greenockite (cadmium sulphide), Mo interstitial
functional: r2SCAN+rVV10 with HSE06 band edges
remark: a lower state may be missing; less sure for a partly filled d or f shell; an unsure finite-size correction
(+3/+2) thermodynamic transition level above the valence band edge: 1.27 eV
(+3/+2) thermodynamic transition level below the conduction band edge: 0.96 eV

substitutional defect Pt_Mo in an unsupported 2H-MoS₂ sheet one monolayer thick
functional: HSE06
remark: such values missed their lab check
(0/-1) thermodynamic transition level above the valence band edge: 1.62 eV
(0/-1) thermodynamic transition level below the conduction band edge: 0.60 eV
charge-state transition energy E(0/-1) on the absolute vacuum scale: -4.75 eV
(-1/-2) thermodynamic transition level above the valence band edge: 2.57 eV
(-1/-2) thermodynamic transition level below the conduction band edge: -0.35 eV
charge-state transition energy E(-1/-2) on the absolute vacuum scale: -3.81 eV

3C-gallium phosphide, P vacancy, lowest formation energy configuration for each q
functional: HSE06
remark: not checked against measurements
(+1/-1) thermodynamic transition level above the valence band edge: 1.17 eV
pressure dependence of the (+1/-1) level above EV, d(ET − EV)/dP: -46 meV/GPa
rate of change with pressure of EC − ET for the (+1/-1) level: 26 meV/GPa

interstitial Cu solute atom in organically modified silicate glass (SiCOH) with two methyl groups to every three Si, averaged over the lowest-energy site in each cell
functional: r2SCAN
remark: not checked against measurements; the glass is a bond-switching model; inside a band
(+2/+1) thermodynamic transition level above the valence band edge: -0.07 eV

cubic diamond (carbon), substitutional La atom
functional: HSE06
remark: not converged with the cell's size; less sure for a partly filled d or f shell; the host's gap may be too narrow; not checked against measurements
(+1/0) thermodynamic transition level above the valence band edge: 2.14 eV
(+1/0) thermodynamic transition level below the conduction band edge: 3.16 eV
(0/-1) thermodynamic transition level above the valence band edge: 2.75 eV
(0/-1) thermodynamic transition level below the conduction band edge: 2.54 eV

4H-silicon carbide (space group P6₃mc, hexagonal), Ta interstitial
functional: G₀W₀@r2SCAN + r2SCAN relaxation energies
remark: a lower state may be missing; spin-orbit coupling matters here, and is left out; less sure for a partly filled d or f shell; a charge may not be stable; an unsure finite-size correction; the host's gap may be too narrow; not converged with the cell's size; not checked against measurements
(+5/+4) thermodynamic transition level above the valence band edge: 0.07 eV

interstitial C inside the layer in free-standing monolayer 1T-HfS2
functional: HSE06
remark: the carrier is lower when delocalised; the same atoms are lower as another defect; such values missed their lab check
(0/-1) thermodynamic transition level above the valence band edge: 2.53 eV
(0/-1) thermodynamic transition level below the conduction band edge: -0.35 eV
charge-state transition energy E(0/-1) on the absolute vacuum scale: -4.53 eV

InAl₇N₈ (space group Cm, monoclinic), Li interstitial, atomically ordered alloy
functional: HSE06 + a hydrogenic model with r2SCAN's band mass
remark: a lower state may be missing; the host's gap may be too narrow; this method missed its lab check
(+1/0) thermodynamic transition level above the valence band edge: 4.50 eV
(+1/0) thermodynamic transition level below the conduction band edge: 0.05 eV

beta-silicon nitride, N vacancy, 3-coordinate N site, mean N–Si bond length 1.74 Å, spin-only moments 0 μB (charge -1) and 1 μB (charge -2), charge -2 in a higher-lying local minimum
functional: DD-r2SCAN
(-1/-2) thermodynamic transition level above the valence band edge: 5.61 eV
(-1/-2) thermodynamic transition level below the conduction band edge: 1.34 eV

copper interstitial in amorphous ZrO₂, averaged over the lowest-energy site in each cell
functional: r2SCAN+rVV10 on r2SCAN geometries
remark: not checked against measurements; a learned potential made the glass
(+2/+1) thermodynamic transition level above the valence band edge: 1.75 eV

FeSi-type ruthenium monosilicide, Br incorporated on the Si sublattice
functional: r2SCAN with HSE06 band edges
remark: an unsure finite-size correction; spin-orbit coupling matters here, and is left out; a level near a band edge may be too shallow; may be too deep; only probably shallow; this method missed its lab check
(+1/0) thermodynamic transition level above the valence band edge: 0.65 eV
(+1/0) thermodynamic transition level below the conduction band edge: 0.09 eV

F on Se's site in free-standing monolayer PdSe2 (pentagonal)
functional: dielectric-dependent range-separated hybrid r2SCAN
remark: a charge is only barely stable; such values missed their lab check
(+1/0) thermodynamic transition level above the valence band edge: 0.07 eV
(+1/0) thermodynamic transition level below the conduction band edge: 2.74 eV
charge-state transition energy E(+1/0) on the absolute vacuum scale: -6.23 eV

β-Ga2O3 (space group C2/m), interstitial Cl
functional: r2SCAN with HSE06 band edges
remark: a lower state may be missing; the host's gap may be too narrow
(+1/-1) thermodynamic transition level above the valence band edge: 2.79 eV
(+1/-1) thermodynamic transition level below the conduction band edge: 1.40 eV

GaAl7N8 (space group Cm), interstitial B, an ordered alloy
functional: DD-RSH-CAM
remark: a lower state may be missing; this method missed its lab check
(+3/+2) thermodynamic transition level above the valence band edge: 3.03 eV
(+3/+2) thermodynamic transition level below the conduction band edge: 2.96 eV
(+2/+1) thermodynamic transition level above the valence band edge: 3.44 eV
(+2/+1) thermodynamic transition level below the conduction band edge: 2.55 eV
(+1/0) thermodynamic transition level above the valence band edge: 4.16 eV
(+1/0) thermodynamic transition level below the conduction band edge: 1.82 eV

H_ad on free-standing puckered single-layer GeSe
functional: r2SCAN+rVV10
remark: such values missed their lab check
(+1/-1) thermodynamic transition level above the valence band edge: 0.83 eV
(+1/-1) thermodynamic transition level below the conduction band edge: 0.78 eV
charge-state transition energy E(+1/-1) on the absolute vacuum scale: -4.16 eV

cubic Y2O3 (space group Ia-3), C on Y's site, on the 24d site with 6 O neighbours at a mean 2.28 Å
functional: DD-RSH-CAM
remark: the host's gap may be too wide; this method missed its lab check
(+1/-1) thermodynamic transition level above the valence band edge: 4.87 eV
(+1/-1) thermodynamic transition level below the conduction band edge: 2.21 eV

N dopant at the O site of amorphous Ga-Zn-O with cation ratio Ga:Zn = 1:1, O site, d(Ga–O) = 1.80, 1.83 Å and d(Zn–O) = 1.95 Å in the defect-free cell
functional: r2SCAN
remark: a learned potential made the glass; not checked against measurements, and a related check on crystals missed; one site in one model
(+1/-1) thermodynamic transition level above the valence band edge: 0.93 eV

CaF₂ (calcium fluoride) (space group Fm3̄m, cubic), F vacancy, lowest formation energy configuration for each q
functional: HSE06
remark: not checked against measurements
(+1/0) thermodynamic transition level above the valence band edge: 7.64 eV
pressure dependence of the (+1/0) level above EV, d(ET − EV)/dP: 4 meV/GPa
rate of change with pressure of EC − ET for the (+1/0) level: 72 meV/GPa

baddeleyite-type hafnia, N interstitial, overall spin moment 0 μB when the defect charge is -1, 1 μB when it is -2
functional: HSE06
remark: one charge is never the lowest (negative U)
(-1/-2) thermodynamic transition level above the valence band edge: 4.49 eV
(-1/-2) thermodynamic transition level below the conduction band edge: 1.23 eV

zinc-blende SiGe (space group F-43m), Tc on Si's site, an ordered alloy, net spin 2 μB at charge +1 and 1 μB at charge 0
functional: HISS
remark: this method missed its lab check
(+1/0) thermodynamic transition level above the valence band edge: 0.25 eV
(+1/0) thermodynamic transition level below the conduction band edge: 1.10 eV

Mn_Mo with an adjacent Te vacancy in freestanding single-layer 2H-MoTe₂
functional: r2SCAN+rVV10
remark: such values missed their lab check
(+1/0) thermodynamic transition level above the valence band edge: 0.11 eV
(+1/0) thermodynamic transition level below the conduction band edge: 1.06 eV
charge-state transition energy E(+1/0) on the absolute vacuum scale: -4.97 eV
(0/-1) thermodynamic transition level above the valence band edge: 0.59 eV
(0/-1) thermodynamic transition level below the conduction band edge: 0.59 eV
charge-state transition energy E(0/-1) on the absolute vacuum scale: -4.49 eV

m-zirconium dioxide, P incorporated on the O sublattice, 4e site, 3 Zr + 1 O neighbors, mean distance 2.21 Å
functional: r2SCAN with HSE06 band edges
remark: the host's gap may be too narrow; this method missed its lab check
(+3/+1) thermodynamic transition level above the valence band edge: 2.89 eV
(+3/+1) thermodynamic transition level below the conduction band edge: 2.32 eV
(+1/-1) thermodynamic transition level above the valence band edge: 3.38 eV
(+1/-1) thermodynamic transition level below the conduction band edge: 1.83 eV

HfZrO4 (space group Pc), Ti on Hf's site, an ordered alloy, in its lowest form at each charge
functional: r2SCAN
remark: not checked against measurements
(0/-1) thermodynamic transition level above the valence band edge: 3.28 eV
pressure dependence of the (0/-1) level above EV, d(ET − EV)/dP: 19 meV/GPa
rate of change with pressure of EC − ET for the (0/-1) level: -6 meV/GPa

rhombohedral YOF (space group R-3m), Ru on Y's site
functional: HSE06
remark: less sure for a partly filled d or f shell; the host's gap may be too narrow
(+3/+2) thermodynamic transition level above the valence band edge: 0.99 eV
(+3/+2) thermodynamic transition level below the conduction band edge: 5.64 eV
(+2/+1) thermodynamic transition level above the valence band edge: 1.94 eV
(+2/+1) thermodynamic transition level below the conduction band edge: 4.68 eV
(+1/0) thermodynamic transition level above the valence band edge: 2.92 eV
(+1/0) thermodynamic transition level below the conduction band edge: 3.71 eV

anatase titanium dioxide, Ni interstitial
functional: G₀W₀@r2SCAN + r2SCAN relaxation energies
remark: a lower state may be missing; less sure for a partly filled d or f shell; the host's gap is unsure; not converged with the cell's size; not checked against measurements
(+3/+2) thermodynamic transition level above the valence band edge: 1.89 eV

atomic titanium adsorbed on a freestanding monolayer of gray arsenic
functional: rev-vdW-DF2
remark: such values missed their lab check
(0/-1) thermodynamic transition level above the valence band edge: 1.56 eV
(0/-1) thermodynamic transition level below the conduction band edge: 0.00 eV
charge-state transition energy E(0/-1) on the absolute vacuum scale: -3.93 eV

tetragonal magnesium fluoride, Cl interstitial
functional: r2SCAN with HSE06 band edges
remark: a lower state may be missing; the guest may have taken a host atom's site; an unsure finite-size correction; the carriers may be the host's own; a charge may not be stable; the host's gap may be too narrow
(+2/+1) thermodynamic transition level above the valence band edge: 1.28 eV
(+2/+1) thermodynamic transition level below the conduction band edge: 8.18 eV

N occupying the oxygen site in amorphous 10:1:1 In-Ga-Zn oxide, avg. over sites
functional: HSE06
remark: a learned potential made the glass; not checked against measurements, and a related check on crystals missed
(+1/-1) thermodynamic transition level above the valence band edge: 1.66 eV

substitutional defect Se_W in an unsupported 2H-WSe₂ sheet one monolayer thick
functional: r2SCAN+rVV10 + spin-orbit coupling
remark: an unsure charge correction; such values missed their lab check
(-1/-2) thermodynamic transition level above the valence band edge: 2.00 eV
(-1/-2) thermodynamic transition level below the conduction band edge: -0.59 eV
charge-state transition energy E(-1/-2) on the absolute vacuum scale: -3.09 eV

2H-tungsten disulfide, Fe incorporated on the W sublattice
functional: HSE06
remark: less sure for a partly filled d or f shell; this method missed its lab check
(0/-1) thermodynamic transition level above the valence band edge: 0.48 eV
(0/-1) thermodynamic transition level below the conduction band edge: 1.11 eV
(-1/-2) thermodynamic transition level above the valence band edge: 1.13 eV
(-1/-2) thermodynamic transition level below the conduction band edge: 0.46 eV

cubic SrTiO3 (space group Pm-3m), Ru on Ti's site
functional: G₀W₀@r2SCAN + r2SCAN relaxation energies
remark: less sure for a partly filled d or f shell; a charge may not be stable; the host's gap is unsure; not converged with the cell's size; not checked against measurements
(-1/-2) thermodynamic transition level above the valence band edge: 2.56 eV

CuAu-type InGaAs₂, Ga vacancy, overall spin moment 0 μB when the defect charge is -1, 1 μB when it is -2
functional: HISS
remark: the spin is unsure; may be a broken-symmetry spin state; this method missed its lab check
(-1/-2) thermodynamic transition level above the valence band edge: 0.55 eV
(-1/-2) thermodynamic transition level below the conduction band edge: 0.40 eV